First-principles data

Ta3PtGe2C [Fd-3m, No. 227] by r2SCAN → magnetic moment 0.00 μ_B/atom
KBa3Al5SiO12Te [P2, No. 3] by r2SCAN → magnetic moment 0.00 μ_B/atom
Ni3Al2Te2 [R-3m] by PBEsol → magnetic moment 0.00 μ_B/atom
Ba3Ge4S [Pnma] by HSEsol → magnetic moment 0.00 μ_B/atom